First-principles data

monoclinic (P21/c) Hf0.5Zr0.5O2 with Zn on 3.12% of the cation sites and compensating vacancies on 1.56% of the O sites, clamped to the polar phase's (001) plane at 0% biaxial strain, in its own lowest orientation, one quasi-random Zr16Hf15ZnO63 cell by r2SCAN+rVV10 -> Zn effective coordination number 5.5, average first-shell bond length of Zn 2.120 Å, Hf effective coordination number 6.7, average first-shell bond length of Hf 2.123 Å, Zr effective coordination number 6.6, average first-shell bond length of Zr 2.135 Å
wurtzite ZnO, stress-free by r2SCAN+rVV10 -> Zn effective coordination number 4.0, average first-shell bond length of Zn 1.967 Å, O effective coordination number 4.0, average first-shell bond length of O 1.967 Å